Calculated properties

Compound; Space group; Theory; a [Å]; c [Å]; Crystallographic density D_x [g/cm^3]; Mean NN distance [Å]
AgZn₂Au; P4/mmm, No. 123; PBEsol; 3.133; 6.218; 11.85; 2.702